{"formula": "YTaBr7Cl", "sg": "P1", "xc": "PBE+D3(BJ)", "alloy formation enthalpy from the P2 parent compounds YTaCl8 and YTaBr8 [meV per atom]": 0.409}
{"formula": "PbCdS2", "sg": "Pmn2_1", "case": "(100)-oriented surface, 3.9 Å thick film", "xc": "DFT (PBEsol)", "surface energy [J/m2]": 0.26}